First-principles data

1. Rb2Tl2Te2S [C2/m]: r2SCAN+rVV10 interband ε2 (0.5 eV) 11, interband ε2 (0.75 eV) 11, interband ε2 (1 eV) 13, interband ε2 (1.25 eV) 14, interband ε2 (1.5 eV) 6.2, interband ε2 (2 eV) 3.7
2. NiLa$_{6}$Ge$_{2}$S$_{14}$ [P3]: r²SCAN net moment 0.09 μB/atom
3. Ta$_{4}$NiS$_{8}$ [P6$_{3}$/mmc]: r²SCAN site moments (Ni) 1.23 μB
4. GaCaSr [C2/m]: r²SCAN volume 33.5 Å³/atom